## monoclinic Cs₂TeS₄ in C2/m
HSE06 results
computed band gap: 2.2 eV

## Ba3ZnGa4 in Pmmn
r²SCAN results
plasma frequency: 1.91 eV
rms Fermi velocity: 3.33 ×10⁵ m/s
resistivity times mean free path: 54.0 ×10⁻¹⁶ Ω m²
lowest plasma frequency: 0.98 eV
highest plasma frequency: 2.92 eV
resistivity times mean free path along best axis: 30.7 ×10⁻¹⁶ Ω m²